compound, symmetry, method, remark, result
ordered Sr0.5Ca0.5O2, "C2, monoclinic", r²SCANh, without LO-TO splitting, maximum zone-center phonon frequency (no LO-TO splitting) 923 cm⁻¹
Ac4P3S, Cmmm, r²SCAN+rVV10, -, E_form -1.9 eV atom⁻¹